Simulation summary

formula; space group; theory; remark; average distance from Mn to its 4 nearest neighbors [Å]
Mn3Ca2O8; C2/m, #12; HSE06; not the ground state; 1.870